DFT results

With ωB97M-V//PBE0-D3(BJ), we obtain for the gas-phase reaction SiMe3(CF3) → SiMe3 + CF3 a bond dissociation enthalpy, ΔH_298 of 402.9 kJ/mol, a ΔG_r at 298 K and 1 bar of 348 kJ/mol, a ΔG_r at 500 K and 1 bar of 310 kJ/mol and a ΔG_r at 700 K and 1 bar of 273 kJ/mol.
With transition-state theory on rev-vdW-DF2//r2SCAN+rVV10 (no better than guessing on published processes), we obtain for the initial uptake of bis(ethylcyclopentadienyl)ruthenium after the inhibitor acetylacetone (enol) (100 Pa; a full layer wherever it stays) on bare Ru(0001) compared with β-Si₃N₄(0001) terminated by 6.0 OH and 6.0 NH groups per nm² (precursor at 10 Pa) (remark: this method missed its lab check on sticking probabilities; first steps on ideal surfaces, not a film's selectivity; the slab has a lower form; this approach missed its lab check on selectivity; uptake on Ru(0001) is rough) a lg of the uptake rate on Ru(0001) relative to that on hydroxylated Si₃N₄, at 150 °C of 16.7, a lg of the uptake rate on Ru(0001) relative to that on hydroxylated Si₃N₄, at 250 °C of 12.2 and a lg of the uptake rate on Ru(0001) relative to that on hydroxylated Si₃N₄, at 350 °C of 9.2.
Calculations on the gas-phase dissociative ionization e⁻ + pyrazole → C3H3N2⁺ (SMILES C1=C[N]N=C1) + H + 2 e⁻ with ωB97M-V//ωB97X-D3(BJ) yield a thermodynamic threshold (T = 0 K) of 14.13 eV.
Calculations on the Vac(Si)–Sn(Si) center in diamond cubic elemental silicon (charge 0, spin 1, about D3d symmetry, nucleus: Si with 4 Si at 2.36 to 2.39 Å, 3.92 Å from the atom with the most spin, mean of 6 alike) with DD-PBE0 on HSE06 geometries (remark: the ground state is unsure; the isotropic part lacks core polarization) yield a Si-29 contact hyperfine constant of -3.60 MHz and an axial spin-dipolar term b of the ²⁹Si A-tensor (A∥ = a_iso + 2b) of -0.92 MHz.
With ωB97M(2) with measured sublimation enthalpies and rev-vdW-DF2's formation energy of the solid, we obtain for the reaction MoF5(g) + 13/4 SiH4(g) → MoSi2(s) + 5/4 SiF4(g) + 13/2 H2(g) (remark: the same calculation in ωB97M-V missed its lab check) a ΔH_r at 298 K of -8.89 eV.
Calculations on the gas-phase reaction SiCl2(thf) → SiCl2 + THF (thf: tetrahydrofuran) with CCSD(T)//PBE0-D3(BJ) (remark: not checked against measurements) yield a bond dissociation enthalpy, ΔH_298 of 77.3 kJ/mol.
Calculations on the reaction GaCl(g) → GaCl* (adsorption of a growth species) on hydrogen-covered GaN(000-1) (H on three top atoms in four, 1.05 nm² cell) with ωB97M-V//r2SCAN+rVV10 (remark: not checked against measurements) yield an adsorption energy E_ads (negative if bound) of -1.50 eV.
With B2GP-PLYP-D3(BJ)//ωB97X-D3(BJ), we obtain for Cl atom loss from gaseous CCl₄ to form CCl₃ (remark: not checked against measurements) a bond cleavage energy at 0 K of 2.80 eV.
Calculations on a P(In) center in indium(III) antimonide-I with DD-RSH-CAM (remark: a charge may not be stable; a lower state may be missing; this method missed its lab check) yield a maximum stable charge state, q_max of 2 e.
With RPBE on rescaled r2SCAN geometries, we obtain for C trapped at a vacancy in Pd [Fm-3m] (remark: not checked against measurements; run without spin, though r2SCAN would give the crystal moments; a site further from the vacancy may bind it more) a log₁₀ c_v for 50% C trapping at 100 °C (c_v in vacancies per host atom) of -1.0, a log₁₀ c_v for 50% C trapping at 400 °C (c_v in vacancies per host atom) of -0.9 and a log₁₀ c_v for 50% C trapping at 800 °C (c_v in vacancies per host atom) of -0.8.
Calculations on the fourth transition state in the aqueous cleavage of the Si-N bond of SiF2-NH in the ring SiF2NH(SiH2NH)2 (a cluster model of silicon nitride) by F⁻ (3 further explicit waters, etchant at 1 mol/L, associative path; at this point: Si-N breaks) with ωB97M-V/SMD//B3LYP-D4 yield a Si-N Wiberg bond order (bond to the leaving group) of 0.11, an IAO partial charge of the central Si of 1.93 e and an IAO atomic charge on the departing N atom of -1.00 e.
Calculations on solid Al2(C5H10N)2H4 (C5H10N has SMILES C1CC[N-]CC1) (molecular crystal, space group P21/c, 2 formula units per primitive cell) with rev-vdW-DF2 yield a ρ of 1.123 g cm⁻³, a unit cell dimension along the unique axis of 6.020 Å and a lowest non-acoustic phonon frequency at the Gamma point of 39 cm^-1.
With transition-state theory on optB88-vdW//r2SCAN+rVV10, we obtain for the reaction Hf(MeCp)2Me(OMe) → Hf(MeCp)2(OMe)* + Me* (Hf(MeCp)2Me(OMe) = methoxo(methyl)bis(methylcyclopentadienyl)hafnium) at a full inhibitor layer of 3-hexyne (bound by hexyne → C6H9* + ½ H2; 3.4 per nm²), less one molecule per cell, on clean W(110) (1.48 nm² cell, gas at 10 Pa) (remark: not checked against measurements; from a constrained structure, not a true saddle; the product can fall back, so it assumes a further step that takes 1 s; with estimated vibrations) a log10 of the net rate per site in s⁻¹ at 150 °C, ignoring competing reactions of -21.0, a log10 of the net rate per site in s⁻¹ at 250 °C, ignoring competing reactions of -20.3 and a log10 of the net rate per site in s⁻¹ at 350 °C, ignoring competing reactions of -19.8.
With LAK on r2SCAN geometries, we obtain for an H atom (neighbours Ga at 1.78 Å (which has 4 O); nearest O at 1.94 and 2.50 Å) at interstitial H (charge 0; as H on metal; nearest metals Ga at 1.8 Å, Zn at 2.6 Å, Zn at 2.7 Å, Ga at 2.7 Å and In at 3.1 Å) in amorphous In-Ga-Zn oxide (In:Ga:Zn = 5:1:6) (remark: a learned potential made the glass; this form is never the stable one in HSE06) an isotropic ¹H HFCC of 899 MHz, a principal ¹H hyperfine coupling constant of least magnitude of 891 MHz, an A_mid(¹H) (hyperfine principal value of intermediate magnitude) of 899 MHz and a ¹H hyperfine coupling tensor principal component (largest in magnitude) of 906 MHz.
With r2SCAN+rVV10, we obtain for acetylacetone (enol) adsorbed on NH₂/NH-terminated amorphous Si₃N₄ (4.3 NH₂/nm², 4.3 NH/nm²) (1.16 nm² cell) (remark: one patch of a glass that a learned potential made; the slab has a lower form) a shortest oxygen–hydrogen distance, from the molecule to the surface of 2.11 Å and a net Bader charge on the adsorbed molecule of 0.00 e.
Calculations on a free-standing (101) film of 5 cation layers cut from tetragonal (P42/nmc) ZrO2 (indexed on a 3.6 × 3.6 × 5.2 Å cell, with 2 H2O taken up on each face per 45 Å² cell) with r2SCAN+rVV10 (remark: not checked against measurements) yield a mean Bader charge of the cations in cation layer 1, counted inward from the surface and averaged over the two faces of 2.67 e, a mean Bader charge of the cations in cation layer 2, counted inward from the surface and averaged over the two faces of 2.68 e and a mean Bader charge of the cations in cation layer 3, counted inward from the surface and averaged over the two faces of 2.69 e.